First-principles data

rev-vdW-DF2 run on CoH(ads) → Co(ads) + H(ads) on mixed Al/Co-terminated CoAl(110) finished: Co–H distance in the transition state, breaking bond = 2.21 Å, abs(ν_imag) at the TS, rigid slab = 426 1/cm, q_Bader(ads) at the TS = -0.69 e